According to HSE06, the (Si_Zr + V_O) complex in monoclinic ZrO2 (charge +1, spin 1/2, on the O site with 3 Zr at a mean 2.09 Å, about C1 symmetry, nucleus: Zr with 6 O at 2.04 to 2.35 Å, 3.82 Å from the atom with the most spin) (remark: hardly checked against measurements for such a metal; this charge is never the stable one; the orbital term is left out, and may be large; the isotropic part lacks core polarization) has an axial ⁹¹Zr hyperfine coupling b (A∥ = a + 2b) of -12.0 MHz. At the HSE06 level, the (Sc_Hf + V_O) complex in ZrHfO4 in Pc, no. 7 (polar orthorhombic phase, Hf and Zr in alternate (001) planes, charge 0, spin 1/2, on the O site with 2 Hf and 1 Zr at a mean 2.11 Å, about C1 symmetry, nucleus: Zr with 6 O at 2.02 to 2.22 Å, with the most spin) (remark: the isotropic part lacks core polarization) shows an axial ⁹¹Zr hyperfine coupling b (A∥ = a + 2b) of -10.9 MHz.